Computed values

Calculations on ordered InSb0.5As0.5 in P-4m2 (+1% uniaxial strain parallel to [110]) with r²SCAN yield an atomic volume of 32 Å³ per atom. Calculations on MgRhCo2C in P4/mmm (+1.5% biaxial strain in the (001) plane) with GGA-PBEsol yield a mean density of states in a window of roughly ±0.2 eV centred on E_F of 0.653 states/eV per atom, a spin polarization P close to the Fermi level of -60.29 %, a maximum spin magnetic moment on a single atom of 0.531 μB, a magnetocrystalline anisotropy per atom (positive favours an easy axis over an easy plane) of -0.043 meV per atom, a MCA energy density (+ easy axis, − easy plane) of -0.597 MJ/m³ and an orbital magnetic moment μ_L of the most magnetic species of 0.004 μB. Calculations on Cs2LiCrH6 in P-3m1 with mTASK yield an effective mass of electrons of 1.59 m_e. With OFR2, we obtain for C6H2Br2N2O in P212121 (at 4 GPa) an effective mass of electrons of 3.40 m_e. Calculations on RaSrSTe in Cm with PET-MAD-S 1.6 (machine-learned potential) yield an atomic volume of 37 Å³ per atom. Calculations on CaSnTeO6 in P312 (+1% uniaxial strain parallel to [1-100]) with r²SCAN yield an atomic volume of 14 Å³ per atom. Calculations on Mn2Co3 in R-3m with PET-OMat-S (machine-learned potential) (remark: without LO-TO splitting) yield a top zone-centre optical mode of 281 cm^-1. Calculations on V5Ga4 in I4/mmm ((001) biaxial strain, ε = +1.5%) with r²SCAN yield an atomic volume of 14 Å³ per atom. With GGA-PBEsol, we obtain for Fe5Si in P4/mmm (remark: doubtful: it relaxed to a cell whose proportions differ from the given one's by over 8%) a B_0 of 214 GPa. Calculations on BaCuSbTe3 in P21/m with GGA-PBEsol yield an effective mass of electrons of 0.19 m_e. With GGA-PBEsol, we obtain for Li3NbO4 in P2/c (remark: doubtful) a directionally averaged hole effective mass (harmonic mean) of 1.814 m_e. With OFR2, we obtain for Nb2PtSi2 in Immm a formation energy of -0.7 eV atom⁻¹.